Compound; Space group; Case; Theory; Remark; Result
Ru4HfSrSi4; C2/m; biaxially strained by +0.8% in the (010) plane; GGA-PBEsol; -; volume 16.3 Å³/atom
RuO4; C2/c; at 2 GPa; vdW-DF-C09; -; mean electron mass 2.89 m_e
VTiZr2Si4; Pmm2; at 12 GPa; r²SCAN; -; density of states within about 0.2 eV of the Fermi level 0.447 states/eV per atom
ordered Ge0.25Si0.75O2; P3; uniaxial strain ∥ [0001]: -0.8%; DFT-LDA; -; mean electron mass 1.38 m_e
CoRh; R-3m; -; GGA-PBEsol; doubtful: it includes the strain energy of another functional's geometry; energy relative to the P-6m2 structure 27.35 meV/atom
Sn2Hf2PI; P4mm; -; GGA-PBE; -; "density 9.122 g/cm³; mean distance to the nearest neighbour 2.885 Å; lattice constant a 4.017 Å; lattice constant c 8.486 Å; mean distance from the Sn site to its 8 nearest neighbours 2.954 Å"
AuHO2; -; sheet, +0.75% uniaxial strain along the shortest lattice vector; GGA-PBEsol; doubtful; ionization energy 6.44 eV
B1 ZnS; -; -; DFT-LDA; -; mean Fermi velocity 4.182 10⁵ m/s
Hf3ZrO8; P-42m; -2.25% biaxial strain in the (001) plane; r²SCAN; -; volume 10.8 Å³/atom
AlIn2AsSb2; Imm2; at 1.5 GPa; r²SCAN; -; volume 29.9 Å³/atom
W2LiNaO4; C2/m; -; PET-OMat-S (machine-learned potential); -; lowest optical phonon at the zone centre (negative if imaginary) 66.04 cm⁻¹
ordered Ge0.375Si0.625; Cm; at 4 GPa; Tersoff (force field); -; volume 20.1 Å³/atom